Simulation summary

Zr4AgSi4 (C2/m)
functional: DFT-r2SCAN
abs. cross section per particle volume (small sphere in water, 400–700 nm): 14 μm²/μm³
abs. cross section per particle volume (small sphere in water, 700–1350 nm): 4.8 μm²/μm³

ScRu4ZnGa2 (P4/mmm)
functional: DFT-r2SCAN
abs. cross section per particle volume (small sphere in water, 400–700 nm): 16 μm²/μm³
abs. cross section per particle volume (small sphere in water, 700–1350 nm): 6.9 μm²/μm³

ordered BaMg₀.₂Zn₀.₈ (#123)
functional: DFT-r2SCAN
abs. cross section per particle volume (small sphere in water, 400–700 nm): 36 μm²/μm³
abs. cross section per particle volume (small sphere in water, 700–1350 nm): 8.7 μm²/μm³

Y₆MgIn (#123)
functional: DFT-r2SCAN
abs. cross section per particle volume (small sphere in water, 400–700 nm): 26 μm²/μm³
abs. cross section per particle volume (small sphere in water, 700–1350 nm): 5.7 μm²/μm³

Sr2Ni4Ga3 (Cmce)
functional: DFT-r2SCAN
abs. cross section per particle volume (small sphere in water, 400–700 nm): 22 μm²/μm³
abs. cross section per particle volume (small sphere in water, 700–1350 nm): 5.6 μm²/μm³

ordered Pt₂Ge₀.₅Si₀.₅ (#123)
functional: DFT-r2SCAN
abs. cross section per particle volume (small sphere in water, 400–700 nm): 20 μm²/μm³
abs. cross section per particle volume (small sphere in water, 700–1350 nm): 4.7 μm²/μm³

Ba₃Cu₂As₄ (#12)
functional: r2SCAN+rVV10
abs. cross section per particle volume (small sphere in water, 400–700 nm): 15 μm²/μm³
abs. cross section per particle volume (small sphere in water, 700–1350 nm): 5.0 μm²/μm³

Sr₂NiGa₃ (#25)
functional: DFT-r2SCAN
abs. cross section per particle volume (small sphere in water, 400–700 nm): 29 μm²/μm³
abs. cross section per particle volume (small sphere in water, 700–1350 nm): 5.3 μm²/μm³

CuHfZrS4 (Imma)
functional: DFT-r2SCAN
abs. cross section per particle volume (small sphere in water, 400–700 nm): 15 μm²/μm³
abs. cross section per particle volume (small sphere in water, 700–1350 nm): 8.5 μm²/μm³

CaMgZn (#129)
functional: DFT-r2SCAN
abs. cross section per particle volume (small sphere in water, 400–700 nm): 30 μm²/μm³
abs. cross section per particle volume (small sphere in water, 700–1350 nm): 3.5 μm²/μm³

Sr₂Au₃Sn₄Bi (#115)
functional: DFT-r2SCAN
abs. cross section per particle volume (small sphere in water, 400–700 nm): 15 μm²/μm³
abs. cross section per particle volume (small sphere in water, 700–1350 nm): 5.0 μm²/μm³

MgRh₂P (#63)
functional: DFT-r2SCAN
abs. cross section per particle volume (small sphere in water, 400–700 nm): 17 μm²/μm³
abs. cross section per particle volume (small sphere in water, 700–1350 nm): 8.9 μm²/μm³

Y₂W₂Ge₂C (#12)
functional: DFT-r2SCAN
abs. cross section per particle volume (small sphere in water, 400–700 nm): 13 μm²/μm³
abs. cross section per particle volume (small sphere in water, 700–1350 nm): 5.4 μm²/μm³

HgBi₂ (#139)
functional: r2SCAN+rVV10
abs. cross section per particle volume (small sphere in water, 400–700 nm): 20 μm²/μm³
abs. cross section per particle volume (small sphere in water, 700–1350 nm): 2.8 μm²/μm³

SrAu₄ (#139)
functional: DFT-r2SCAN
abs. cross section per particle volume (small sphere in water, 400–700 nm): 27 μm²/μm³
abs. cross section per particle volume (small sphere in water, 700–1350 nm): 6.9 μm²/μm³

A15 trimolybdenum silicide
functional: DFT-r2SCAN
abs. cross section per particle volume (small sphere in water, 400–700 nm): 8.6 μm²/μm³
abs. cross section per particle volume (small sphere in water, 700–1350 nm): 4.3 μm²/μm³

IrInSn (#216)
functional: DFT-r2SCAN
abs. cross section per particle volume (small sphere in water, 400–700 nm): 23 μm²/μm³
abs. cross section per particle volume (small sphere in water, 700–1350 nm): 6.0 μm²/μm³

HfNiGa₂ (#63)
functional: DFT-r2SCAN
abs. cross section per particle volume (small sphere in water, 400–700 nm): 13 μm²/μm³
abs. cross section per particle volume (small sphere in water, 700–1350 nm): 4.1 μm²/μm³

CaAl (#139)
functional: DFT-r2SCAN
abs. cross section per particle volume (small sphere in water, 400–700 nm): 23 μm²/μm³
abs. cross section per particle volume (small sphere in water, 700–1350 nm): 4.8 μm²/μm³

Ni₈P (#139)
functional: DFT-r2SCAN
abs. cross section per particle volume (small sphere in water, 400–700 nm): 16 μm²/μm³
abs. cross section per particle volume (small sphere in water, 700–1350 nm): 3.4 μm²/μm³

CaMg₄Pt₂ (#136)
functional: DFT-r2SCAN
abs. cross section per particle volume (small sphere in water, 400–700 nm): 25 μm²/μm³
abs. cross section per particle volume (small sphere in water, 700–1350 nm): 4.2 μm²/μm³

La₅RuSn₃ (#193)
functional: DFT-r2SCAN
abs. cross section per particle volume (small sphere in water, 400–700 nm): 16 μm²/μm³
abs. cross section per particle volume (small sphere in water, 700–1350 nm): 5.9 μm²/μm³

CaRhSi₂ (#62)
functional: DFT-r2SCAN
abs. cross section per particle volume (small sphere in water, 400–700 nm): 23 μm²/μm³
abs. cross section per particle volume (small sphere in water, 700–1350 nm): 5.1 μm²/μm³

BaIn₄Sn₂ (#65)
functional: DFT-r2SCAN
abs. cross section per particle volume (small sphere in water, 400–700 nm): 12 μm²/μm³
abs. cross section per particle volume (small sphere in water, 700–1350 nm): 3.2 μm²/μm³